DFT (PBE) predicts that Tl2As2SnS6 (P-3) (+2.4% biaxial strain in the (0001) plane) has an effective mass of electrons of 0.55 m_e.